When TiZrSe<sub>4</sub> [#10] (biaxially strained by +0.5% in the (100) plane) is calculated with r²SCAN, the mean density of states in a window of roughly ±0.2 eV centred on E<sub>F</sub> is 0.119 states/eV per atom.
When zinc-blende CdTe [F-43m] (+1% biaxial strain in the (110) plane, other dimensions held) is calculated with Stillinger-Weber (force field), the E(ε) − E(0) is 1.418 meV per atom and the average of the two in-plane principal stresses (tension taken as positive) is 0.649 GPa.
We ran PET-OMat-S (machine-learned potential) on PdPtSi<sub>2</sub> [#11] (-0.5% uniaxial strain parallel to [100]) and found that its E(ε) − E(0) is 0.186 meV per atom and its uniaxial tensile stress (negative in compression) is -0.795 GPa.
When MoC2 [P6222] is calculated with AM05, the mean density of states in a window of roughly ±0.2 eV centred on E<sub>F</sub> is 0.352 states/eV per atom.
We ran SevenNet-0 (machine-learned potential) on Sc2TiBiO6 [R3] (remark: without LO-TO splitting) and found that its maximum zone-center phonon frequency (no LO-TO splitting) is 550 cm^-1.
When MgKSb [#129] is calculated with GW (G0W0 from LDA), the calculated minimum vertical band gap is 2.067 eV.
When LaBiTe3 [Cmcm] is calculated with HSE (remark: doubtful: the step to a band edge, which was taken from another method's bands, may not hold here), the calculated minimum vertical band gap is 0.679 eV.
When TaNb2C3 [Immm] is calculated with PET-OMat-S (machine-learned potential), the formation energy is -0.6 eV/atom.
We ran GGA-PBE on Ti<sub>3</sub>HfO<sub>8</sub> [#12] (biaxially strained by +2% in the (100) plane) and found that its m<sub>e</sub>* is 0.93 m_e.
When HgSr<sub>2</sub>B<sub>2</sub>O<sub>6</sub> [#166] is calculated with r²SCAN, the m<sub>e</sub>* is 0.38 m_e.
We ran GGA-PBE on HfZrSrBaO<sub>6</sub> [#216] and found that its V/N is 15 Å³ per atom.
We ran GGA-PBE on Ni4Si3Ge [Pm] (+2% uniaxial strain along [100]) and found that its cell length a is 5.359 Å, its lattice parameter b is 3.321 Å, its cell parameter along the c axis is 5.704 Å, its mass density is 6.406 g/cm³, its avg. NN distance r<sub>NN</sub> is 2.312 Å and its shortest Si–X distance (X in the first shell) is 2.290 Å.